DFT results

| Compound | Space group | System | Functional | Remark | e²qQ/h for ¹⁷O [MHz] | Atomic spin population (Voronoi partitioning) [electrons] |
|---|---|---|---|---|---|---|
| alpha-quartz SiO2 | P3221 | As on Si's site next to B on Si's site, charge -1, spin 1/2, about C1 symmetry, nucleus: O with 1 Si at 1.61 Å and 1 As at 1.75 Å, 1.75 Å from the atom with the most spin | r²SCAN on HSE06 geometries | this charge is never the stable one | -7.40 | 0.039 |